Computed values

With GGA-PBEsol, we obtain for YPdZn in P-62m a volume of 18.9 Å³/atom.

Calculations on a sheet of Hf2Zr3S7Se3 with vdW-DF-C09 yield an ionization energy of 6.12 eV.

With r²SCAN, we obtain for the (11-20) surface of Y3C2 in R-3m (5.4 Å film) a surface energy of 1.60 J/m2.

Calculations on the (10-10) surface plane of Zr3Au3Cu2 in P-62m (5.9 Å thick film) with HSE yield a work function of 3.82 eV.

With r2SCAN+rVV10, we obtain for a substitutional manganese impurity at the ruthenium site (MnRu) (next to 3 Al, 1 Co, 7 Cu and 3 Ru) in Ru2CoCu4Al in R3m (1 out of 8) a substitution energy of -0.44 eV.

Calculations on MgCd3Pt6Si2 in R3m with SevenNet-0 (machine-learned potential) yield an energy of formation of -0.60 eV/atom.

With LDA, we obtain for WSi2C3 in P3m1 a density of states within about 0.4 eV of the Fermi level of 0.304 states/eV per atom.

Calculations on Ti2Pt9Zn in P4/mmm with GGA-PBEsol yield a density of states within about 0.4 eV of the Fermi level of 0.503 states/eV per atom.